Calculated properties

Within r²SCAN+rVV10, orthorhombic RaIn2Te4 in Cccm, #66 is found to have a magnetic moment of 0.00 Bohr magnetons per atom.
Within r²SCAN+rVV10, monoclinic barium hexathiohypodiphosphate (Ba2P2S6) in P2_1/c, #14 is found to have a magnetic moment of 0.00 Bohr magnetons per atom.